First-principles data

Task: estimate the DFT (PBEsol) result for diffusion of the Ru vacancy along the Σ5 (210)[001] symmetric tilt grain boundary in CsCl-type RuAl (remark: not checked against measurements).
Answer: point-defect segregation energy from bulk RuAl (negative if exothermic) -0.56 eV